tetragonal LaAgIn<sub>5</sub> (P4/mmm), neutral La antisite on the Ag site, 28-atom simulation cell, with respect to the elemental phases | hybrid DFT (HSE06) (remark: doubtful: it includes the strain energy of another functional's geometry) | energy of formation 1.78 eV
Ca5Ga3 (Fmmm), neutral Ca vacancy (site 1 of 3), 32-atom cell, Ga-rich | PET-OMAD-S (machine-learned potential) | energy of formation 0.72 eV
tetragonal titanium monotelluride (P4/nmm), neutral missing Ti atom, 32-atom host supercell, Te-rich regime | DFT (LDA) (remark: doubtful: it includes the strain energy of another functional's geometry) | energy of formation -0.29 eV
monoclinic TaVMo<sub>8</sub>Si<sub>6</sub> (C2), neutral missing Si atom (next to 8 Mo and 2 Si), 32-atom simulation cell, with respect to the elemental phases | vdW-DF-cx (remark: doubtful: it includes the strain energy of another functional's geometry) | energy of formation 2.46 eV